First-principles data

[r2SCAN on HSE06 geometries] α-Al2O3 (R-3c), Ca on Al's site next to a vacancy of O, charge +2, spin 1/2, about C1 symmetry, nucleus: Al with 6 O at 1.84 to 2.02 Å, 2.02 Å from the atom with the most spin: quadrupole coupling eQVzz/h of ²⁷Al = 2.71 MHz, net spin on the atom (in its Voronoi cell) = -0.005 electrons